Task: estimate the r2SCAN meta-GGA result for D019 AlTi$_3$.
Answer: spin polarisation of the current, negative for the minority spin 0.00 %, lowest plasma frequency of any direction 1.64 eV, highest plasma frequency of any direction 3.15 eV, resistivity times mean free path 26.3 10⁻¹⁶ Ω m², resistivity times mean free path, along the best axis 14.2 10⁻¹⁶ Ω m² and resistivity times mean free path, along the worst axis 45.9 10⁻¹⁶ Ω m²

Q: What does r2SCAN meta-GGA give for Fe2Al3Si [Fd-3m]?
A: The spin polarisation of the current, negative for the minority spin is 0.00 %, the lowest plasma frequency of any direction is 1.05 eV, the highest plasma frequency of any direction is 1.05 eV, the resistivity times mean free path is 64.6 10⁻¹⁶ Ω m², the resistivity times mean free path, along the best axis is 64.6 10⁻¹⁶ Ω m² and the resistivity times mean free path, along the worst axis is 64.6 10⁻¹⁶ Ω m².

Q: What does r2SCAN meta-GGA give for ZrTi2C [Cmmm]?
A: The spin polarisation of the current, negative for the minority spin is 0.00 %, the lowest plasma frequency of any direction is 3.08 eV, the highest plasma frequency of any direction is 4.40 eV, the resistivity times mean free path is 12.0 10⁻¹⁶ Ω m², the resistivity times mean free path, along the best axis is 9.6 10⁻¹⁶ Ω m² and the resistivity times mean free path, along the worst axis is 16.3 10⁻¹⁶ Ω m².

Q: What does r2SCAN+rVV10 give for Hf5GaSn3 [P63/mcm]?
A: The spin polarisation of the current, negative for the minority spin is 0.00 %, the root-mean-square Fermi velocity is 3.62 10⁵ m/s, the lowest plasma frequency of any direction is 2.36 eV, the resistivity times mean free path is 22.3 10⁻¹⁶ Ω m², the resistivity times mean free path, along the best axis is 15.2 10⁻¹⁶ Ω m² and the resistivity times mean free path, along the worst axis is 29.0 10⁻¹⁶ Ω m².

Task: estimate the r2SCAN meta-GGA result for NbO [Pm-3m].
Answer: spin polarisation of the current, negative for the minority spin 0.00 %, lowest plasma frequency of any direction 5.25 eV, highest plasma frequency of any direction 5.25 eV, resistivity times mean free path 11.4 10⁻¹⁶ Ω m², resistivity times mean free path, along the best axis 11.4 10⁻¹⁶ Ω m² and resistivity times mean free path, along the worst axis 11.4 10⁻¹⁶ Ω m²

Q: What does r2SCAN+rVV10 give for YNi2Ga2 [I4/mmm]?
A: The spin polarisation of the current, negative for the minority spin is 0.00 %, the root-mean-square Fermi velocity is 5.22 10⁵ m/s, the lowest plasma frequency of any direction is 4.84 eV, the resistivity times mean free path is 11.6 10⁻¹⁶ Ω m², the resistivity times mean free path, along the best axis is 11.3 10⁻¹⁶ Ω m² and the resistivity times mean free path, along the worst axis is 12.1 10⁻¹⁶ Ω m².

Q: What does r2SCAN meta-GGA give for cubic Pt$_2$Zr$_4$N [Fd-3m]?
A: The spin polarisation of the current, negative for the minority spin is 0.00 %, the lowest plasma frequency of any direction is 1.03 eV, the highest plasma frequency of any direction is 1.03 eV, the resistivity times mean free path is 103.5 10⁻¹⁶ Ω m², the resistivity times mean free path, along the best axis is 103.5 10⁻¹⁶ Ω m² and the resistivity times mean free path, along the worst axis is 103.5 10⁻¹⁶ Ω m².

Task: estimate the r2SCAN meta-GGA result for Pd4Ge [P-1].
Answer: spin polarisation of the current, negative for the minority spin 0.00 %, lowest plasma frequency of any direction 4.76 eV, highest plasma frequency of any direction 5.25 eV, resistivity times mean free path 11.3 10⁻¹⁶ Ω m², resistivity times mean free path, along the best axis 10.8 10⁻¹⁶ Ω m² and resistivity times mean free path, along the worst axis 12.0 10⁻¹⁶ Ω m²

Task: estimate the r2SCAN+rVV10 result for hexagonal MgB$_2$.
Answer: spin polarisation of the current, negative for the minority spin 0.00 %, root-mean-square Fermi velocity 9.25 10⁵ m/s, lowest plasma frequency of any direction 6.79 eV, resistivity times mean free path 9.2 10⁻¹⁶ Ω m², resistivity times mean free path, along the best axis 8.5 10⁻¹⁶ Ω m² and resistivity times mean free path, along the worst axis 11.0 10⁻¹⁶ Ω m²

Task: estimate the r2SCAN meta-GGA result for tetragonal Zr$_2$As$_3$Se [P4mm].
Answer: spin polarisation of the current, negative for the minority spin 0.00 %, lowest plasma frequency of any direction 1.24 eV, highest plasma frequency of any direction 5.80 eV, resistivity times mean free path 21.8 10⁻¹⁶ Ω m², resistivity times mean free path, along the best axis 15.1 10⁻¹⁶ Ω m² and resistivity times mean free path, along the worst axis 199.0 10⁻¹⁶ Ω m²

Task: estimate the r2SCAN meta-GGA result for rhombohedral InPd$_3$Mg$_2$ [R-3m].
Answer: spin polarisation of the current, negative for the minority spin 0.00 %, lowest plasma frequency of any direction 4.10 eV, highest plasma frequency of any direction 5.98 eV, resistivity times mean free path 16.5 10⁻¹⁶ Ω m², resistivity times mean free path, along the best axis 11.3 10⁻¹⁶ Ω m² and resistivity times mean free path, along the worst axis 21.5 10⁻¹⁶ Ω m²

Q: What does r2SCAN+rVV10 give for orthorhombic In$_2$BiTe$_3$ [Immm]?
A: The spin polarisation of the current, negative for the minority spin is 0.00 %, the root-mean-square Fermi velocity is 6.74 10⁵ m/s, the lowest plasma frequency of any direction is 3.81 eV, the resistivity times mean free path is 20.5 10⁻¹⁶ Ω m², the resistivity times mean free path, along the best axis is 16.8 10⁻¹⁶ Ω m² and the resistivity times mean free path, along the worst axis is 23.5 10⁻¹⁶ Ω m².

Q: What does r2SCAN meta-GGA give for orthorhombic SnAg$_3$Mg [Cmcm]?
A: The spin polarisation of the current, negative for the minority spin is 0.00 %, the lowest plasma frequency of any direction is 5.67 eV, the highest plasma frequency of any direction is 6.30 eV, the resistivity times mean free path is 14.2 10⁻¹⁶ Ω m², the resistivity times mean free path, along the best axis is 13.2 10⁻¹⁶ Ω m² and the resistivity times mean free path, along the worst axis is 15.9 10⁻¹⁶ Ω m².

Q: What does r2SCAN+rVV10 give for orthorhombic MgLi$_3$Ge [Cmcm]?
A: The spin polarisation of the current, negative for the minority spin is 0.00 %, the root-mean-square Fermi velocity is 6.82 10⁵ m/s, the lowest plasma frequency of any direction is 3.27 eV, the resistivity times mean free path is 25.8 10⁻¹⁶ Ω m², the resistivity times mean free path, along the best axis is 23.6 10⁻¹⁶ Ω m² and the resistivity times mean free path, along the worst axis is 30.3 10⁻¹⁶ Ω m².

Q: What does r2SCAN+rVV10 give for 1T-TiLiSe$_2$?
A: The spin polarisation of the current, negative for the minority spin is 92 %, the root-mean-square Fermi velocity is 2.75 10⁵ m/s, the lowest plasma frequency of any direction is 0.79 eV, the resistivity times mean free path is 53.3 10⁻¹⁶ Ω m², the resistivity times mean free path, along the best axis is 38.6 10⁻¹⁶ Ω m² and the resistivity times mean free path, along the worst axis is 221.7 10⁻¹⁶ Ω m².

Task: estimate the r2SCAN+rVV10 result for orthorhombic Th$_2$Se$_3$ [Pnma].
Answer: spin polarisation of the current, negative for the minority spin -15 %, root-mean-square Fermi velocity 2.38 10⁵ m/s, lowest plasma frequency of any direction 1.29 eV, resistivity times mean free path 48.7 10⁻¹⁶ Ω m², resistivity times mean free path, along the best axis 34.3 10⁻¹⁶ Ω m² and resistivity times mean free path, along the worst axis 65.8 10⁻¹⁶ Ω m²

Task: estimate the r2SCAN meta-GGA result for tetragonal V$_2$B [I4/mcm].
Answer: spin polarisation of the current, negative for the minority spin 0.00 %, lowest plasma frequency of any direction 3.40 eV, highest plasma frequency of any direction 5.17 eV, resistivity times mean free path 10.3 10⁻¹⁶ Ω m², resistivity times mean free path, along the best axis 6.6 10⁻¹⁶ Ω m² and resistivity times mean free path, along the worst axis 14.4 10⁻¹⁶ Ω m²

Q: What does r2SCAN meta-GGA give for Li2Ca2Ta3O10 [I4/mmm]?
A: The spin polarisation of the current, negative for the minority spin is 0.00 %, the lowest plasma frequency of any direction is 0.19 eV, the highest plasma frequency of any direction is 3.09 eV, the resistivity times mean free path is 42.9 10⁻¹⁶ Ω m², the resistivity times mean free path, along the best axis is 29.0 10⁻¹⁶ Ω m² and the root-mean-square Fermi velocity is 4.33 10⁵ m/s.

Task: estimate the r2SCAN meta-GGA result for tetragonal Mo$_5$Si$_3$ [I4/mcm].
Answer: spin polarisation of the current, negative for the minority spin 0.00 %, lowest plasma frequency of any direction 3.21 eV, highest plasma frequency of any direction 3.51 eV, resistivity times mean free path 16.1 10⁻¹⁶ Ω m², resistivity times mean free path, along the best axis 15.3 10⁻¹⁶ Ω m² and resistivity times mean free path, along the worst axis 18.0 10⁻¹⁶ Ω m²

Q: What does r2SCAN meta-GGA give for Sr3Nb5O15 [P4/mbm]?
A: The spin polarisation of the current, negative for the minority spin is 0.00 %, the lowest plasma frequency of any direction is 1.28 eV, the highest plasma frequency of any direction is 3.39 eV, the resistivity times mean free path is 48.1 10⁻¹⁶ Ω m², the resistivity times mean free path, along the best axis is 21.7 10⁻¹⁶ Ω m² and the resistivity times mean free path, along the worst axis is 121.6 10⁻¹⁶ Ω m².

Task: estimate the r2SCAN meta-GGA result for Ti3TaC4 [Cmmm].
Answer: spin polarisation of the current, negative for the minority spin 0.00 %, lowest plasma frequency of any direction 5.28 eV, highest plasma frequency of any direction 5.30 eV, resistivity times mean free path 12.6 10⁻¹⁶ Ω m², resistivity times mean free path, along the best axis 12.6 10⁻¹⁶ Ω m² and resistivity times mean free path, along the worst axis 12.7 10⁻¹⁶ Ω m²

Task: estimate the r2SCAN meta-GGA result for hexagonal VScB$_4$ [P6/mmm].
Answer: spin polarisation of the current, negative for the minority spin 0.00 %, lowest plasma frequency of any direction 2.87 eV, highest plasma frequency of any direction 4.27 eV, resistivity times mean free path 17.1 10⁻¹⁶ Ω m², resistivity times mean free path, along the best axis 13.8 10⁻¹⁶ Ω m² and resistivity times mean free path, along the worst axis 32.6 10⁻¹⁶ Ω m²

Task: estimate the r2SCAN+rVV10 result for orthorhombic BiBeY [Cmcm].
Answer: spin polarisation of the current, negative for the minority spin 0.00 %, root-mean-square Fermi velocity 5.82 10⁵ m/s, lowest plasma frequency of any direction 1.40 eV, resistivity times mean free path 17.2 10⁻¹⁶ Ω m², resistivity times mean free path, along the best axis 7.8 10⁻¹⁶ Ω m² and resistivity times mean free path, along the worst axis 126.8 10⁻¹⁶ Ω m²

Q: What does r2SCAN+rVV10 give for rhombohedral La$_4$Sb$_3$S [R-3m]?
A: The spin polarisation of the current, negative for the minority spin is 0.00 %, the root-mean-square Fermi velocity is 5.27 10⁵ m/s, the lowest plasma frequency of any direction is 1.85 eV, the resistivity times mean free path is 40.0 10⁻¹⁶ Ω m², the resistivity times mean free path, along the best axis is 32.4 10⁻¹⁶ Ω m² and the resistivity times mean free path, along the worst axis is 75.2 10⁻¹⁶ Ω m².